Formula & Theory & Remark & Result & observed \\
\hline
monolayer TeO$_{2}$ stacked on monolayer MoSeS & r2SCAN+rVV10 with HSE06 band edges & this method failed a lab check: barrier for holes & E$_{v}$(bottom layer) - E$_{v}$(top layer) 0.347 eV & - \\
P4mm BaTiO$_{3}$ (210)/R$\bar{3}$m RbHoSe$_{2}$ (10$\bar{1}$4) stack & r2SCAN+rVV10 with HSE06 band edges & 4f levels left out & E$_{v}$(film) - E$_{v}$(substrate) -1.66 eV; E$_{c}$(film) - E$_{c}$(substrate) -0.941 eV & - \\
Pnma BaH$_{2}$ (100)/Fd$\bar{3}$m Ge (100) & r2SCAN+rVV10 & - & minimum interfacial distance 1.67 Å; interface dipole Δ -1.98 eV & - \\
Fm$\bar{3}$m YSe (100)/P$\bar{4}$m2 InGaSb$_{2}$ (001) [zincblende (100)] & r2SCAN+rVV10 & - & minimum interfacial distance 2.96 Å; interface dipole Δ -1.12 eV & - \\
Sr/GaSb (110) contact & r2SCAN & - & interfacial energy per unit area (γ$_{int}$) -2.63 J/m2 & - \\
MgWO$_{4}$ (010) covered by W (110) & r2SCAN+rVV10 with HSE06 band edges & - & Φ$_{Bn}$ 0.537 eV & - \\
TaSi$_{2}$/InAs (001) contact & r2SCAN with HSE06 band edges & this method failed a lab check: a barrier's change between two contacts on one III–V crystal; this method failed a lab check: a barrier's change between two nitrides or other such compounds on Si or Ge & Φ$_{Bn}$ -0.408 eV; Φ$_{Bp}$ 0.657 eV & - \\
I4/mmm CaO$_{2}$ (001)/Fm$\bar{3}$m CaO (100) stack & r2SCAN+rVV10 with HSE06 band edges & - & E$_{v}$(film) - E$_{v}$(substrate) 0.109 eV & - \\
Fm$\bar{3}$m HfO$_{2}$ (111)/Fd$\bar{3}$m C (110) stack, coincidence cell 2 & r2SCAN+rVV10 with HSE06 band edges & - & E$_{v}$(film) - E$_{v}$(substrate) -1.40 eV; E$_{c}$(film) - E$_{c}$(substrate) -1.27 eV & the interface of C with HfO2: valence band offset = 2.6 eV (C's edge is the higher, 120 C ALD film on H-terminated diamond), conduction band offset = 2.7 eV (in size, 120 C ALD film on H-terminated diamond) \\
Fm-3m Co2FeAl(110) on Pmmn RuB2(110), fit 3 & r2SCAN+rVV10 & - & work of separation per unit area 4.34 J/m2; minimum interfacial distance 1.99 Å; contact potential difference -0.494 eV & - \\
Pnma P$_{2}$O$_{5}$ (100)/Fm$\bar{3}$m Xe (110) stack & r2SCAN+rVV10 with HSE06 band edges & - & E$_{v}$(film) - E$_{v}$(substrate) -2.83 eV; E$_{c}$(film) - E$_{c}$(substrate) -2.19 eV & - \\
β-gallia-structured Ga$_{2}$O$_{3}$ (100) covered by In (101) & r2SCAN+rVV10 & - & interfacial distance 2.94 Å & - \\